[PBEsol] tetragonal Sc₃ZrGa₁₂ (P4/mmm, no. 123), Cd substitutional on Sc (site 2 of 2), 1 in 6 (remark: doubtful): density of states N(E) averaged over approximately E_F ± 0.4 eV = 0.362 states/eV per atom
[r2SCAN+SOC] Ba2Sr3Al5Sn (P-6m2): density of states N(E) averaged over approximately E_F ± 0.4 eV = 0.327 states/eV per atom
[OFR2] rhombohedral Sc₃WHf₃N₈ (R3̄m, no. 166): density of states N(E) averaged over approximately E_F ± 0.4 eV = 0.295 states/eV per atom
[HSE06] orthorhombic Hf₆In₅Sb (Cmmm, no. 65): density of states N(E) averaged over approximately E_F ± 0.4 eV = 0.465 states/eV per atom
[r2SCAN+rVV10] monoclinic Hf₂Ti₃VN₆ (Pm, no. 6): density of states N(E) averaged over approximately E_F ± 0.4 eV = 0.396 states/eV per atom, spin polarisation near the Fermi level = 9.26 %, highest spin magnetic moment among all atomic sites = 1.784 μB
[LDA] tetragonal SrTiPt₂Al (I4̄m2, no. 119): density of states N(E) averaged over approximately E_F ± 0.4 eV = 0.936 states/eV per atom
[r2SCAN] MgZrRhZn (F-43m), Ca substituting for Mg, 1 in 8: density of states N(E) averaged over approximately E_F ± 0.4 eV = 0.594 states/eV per atom
[r2SCAN] tetragonal TiVAl₂ (I4/mmm, no. 139): density of states N(E) averaged over approximately E_F ± 0.4 eV = 0.627 states/eV per atom